Calculated properties

Task: estimate the LAK on r2SCAN geometries result for an O atom (bonded to 2 In, 1 Ga and 1 Zn at 1.99 to 2.34 Å) in InGaZnO4 (amorphous, quench rate = 3 K/ps) (pristine structure from quench run 4) (remark: such values missed their lab check; a learned potential made the glass).
Answer: C_Q(¹⁷O) 4.71 MHz